Computed values

Compound, Method, Internuclear separation of the reacting B–Br bond in the first reactant [angstrom], MBO(B–Br) for the reacting bond in the first reactant, Hirshfeld charge of B in the first reactant [e], Length of the hydrogen–nitrogen bond that reacts in the second reactant [angstrom], Mayer bond order (MBO) of the reactive H–N bond in the second reactant
the gas-phase protolysis BBr3 + HN(CH3)2 → BBr2N(CH3)2 + HBr, ωB97X-D3(BJ), 1.89, 1.38, 0.09, 1.01, 0.98